Calculated properties

Compound & System & Functional & Remark & Vertical charge transition level (charge +1 to 0) above the valence-band maximum of 4H-SiC [eV] & Relaxation energy after the vertical transition from charge +1 to 0 [eV] & Mass-weighted structural difference between the equilibrium geometries in charge states +1 and 0 [amu^½ Å] \\
\hline
interstitial C near the interface of SiO2 with the polar 4H-SiC faces, (0001) and (000-1) & 0.6 Å into the amorphous SiO2 from interface 2, the C face, (000-1), of 4H-SiC against SiO2, bonded to 1 C + 2 O at charge +2, bonded to 1 C + 1 H + 1 O + 1 Si at charge -2 & HSE06 & one site in one model; one charge is only metastable; includes a wider rearrangement of the stack; this method missed its lab check & 0.78 & 0.80 & 1.2 \\